First-principles data

Crystal	Space group	Case	Theory	Remark	Result
rhombohedral IrPd3Al4	R3, No. 146	Ag on the Ir site (Ag_Ir), 1/4 substitution	HSE06 hybrid DFT	-	DOS within ~0.4 eV of EF 0.282 states/eV per atom
rhombohedral YSc2Pd4Zn	R-3m, No. 166	Ga on the Zn site (Ga_Zn), 1/4 substitution	HSE06 hybrid DFT	-	DOS within ~0.4 eV of EF 0.494 states/eV per atom
cubic MnFe2Si	Fm-3m, No. 225	Zn on the Mn site (Zn_Mn), 12.5% Zn substitution	DFT (PBEsol)	-	DOS within ~0.4 eV of EF 0.743 states/eV per atom; spin polarization near EF 73.92 %; net spin magnetisation per cell 19 μB; largest atomic spin magnetic moment 2.503 μB
triclinic Ru3Co4Ag	P1, No. 1	-	HSE06 hybrid DFT	-	DOS within ~0.4 eV of EF 0.483 states/eV per atom; spin polarization near EF -19.11 %; largest atomic spin magnetic moment 2.166 μB
trigonal TaSi2 (tantalum disilicide)	P3212, No. 153	Ni on the Ta site (Ni_Ta), 1/9 substitution	SG4	-	DOS within ~0.4 eV of EF 0.322 states/eV per atom
CsCl-type VRu	-	In on the vanadium site (In_V), 25% In substitution	WC	-	DOS within ~0.4 eV of EF 1.149 states/eV per atom; spin polarization near EF 20.97 %; net spin magnetisation per cell 0.943 μB; largest atomic spin magnetic moment 0.343 μB
trigonal RhCo	P3m1, No. 156	Ag on the Rh site (Ag_Rh) (site 5 of 7), 14.3% Ag substitution	DFT-LDA	-	DOS within ~0.4 eV of EF 1.313 states/eV per atom; spin polarization near EF -14.82 %; net spin magnetisation per cell 12.87 μB; largest atomic spin magnetic moment 1.774 μB
orthorhombic TiHf2NbO8	Pmm2, No. 25	neutral O vacancy (V_O) (site 6 of 8), 24-atom simulation cell	HISS	-	DOS within ~0.4 eV of EF 0.128 states/eV per atom
Sc5CCl8	C2/m	-	mBEEF	-	DOS within ~0.4 eV of EF 0.332 states/eV per atom
tetragonal Zr2PtPdCu2In2	P-4m2, No. 115	neutral antisite Zr on the Pt sublattice (Zr_Pt), 32-atom simulation cell	HISS	-	DOS within ~0.4 eV of EF 0.409 states/eV per atom
monoclinic Ca2Sc2AlZn7	Pm, No. 6	far configuration	r2SCAN+rVV10	doubtful: the average over energy may be far from the value at the Fermi level itself, and can even change the other way	DOS within ~0.4 eV of EF 0.479 states/eV per atom
cubic TiV4W	F-43m, No. 216	-	WC	-	DOS within ~0.4 eV of EF 1.391 states/eV per atom
orthorhombic Fe3AuO	Cmcm, No. 63	S on the O site (S_O), 1/6 substitution	r2SCAN meta-GGA	-	DOS within ~0.4 eV of EF 0.482 states/eV per atom; spin polarization near EF -58.31 %; net spin magnetisation per cell 57.13 μB; largest atomic spin magnetic moment 3.240 μB
tetragonal ZrMnPt2	P4/mmm, No. 123	neutral Mn vacancy (V_Mn), 32-atom simulation cell	r2SCAN+rVV10	-	DOS within ~0.4 eV of EF 0.530 states/eV per atom; spin polarization near EF -54.80 %; net spin magnetisation per cell 21.38 μB; largest atomic spin magnetic moment 3.966 μB
orthorhombic Ba2La2Co4O11	Pmmm, No. 47	neutral Ba vacancy (V_Ba), 38-atom simulation cell	HSE06 hybrid DFT	-	DOS within ~0.4 eV of EF 0.080 states/eV per atom; spin polarization near EF 90.58 %; net spin magnetisation per cell 18 μB; largest atomic spin magnetic moment 2.522 μB
tetragonal Zr2Si (dizirconium silicide)	I4/mcm, No. 140	Nb on the Zr site (Nb_Zr), 1/16 substitution	rVV10	-	DOS within ~0.4 eV of EF 0.565 states/eV per atom